{"compound": "hexagonal HfTiN2", "space_group": "P-6m2", "system": "+2% uniaxial strain along [1-100]", "method": "DFT (PBEsol)", "DOS near EF (about ±0.2 eV) [states/eV per atom]": 0.261, "strain energy per atom [meV/atom]": 5.790, "stress along the uniaxial loading direction (positive for tension) [GPa]": 9.286}
{"compound": "trigonal Ge2Ga2Te5", "space_group": "P-3m1", "system": "+3% biaxial strain in the (0001) plane", "method": "DFT-LDA", "remark": "doubtful", "DOS near EF (about ±0.2 eV) [states/eV per atom]": 0.369}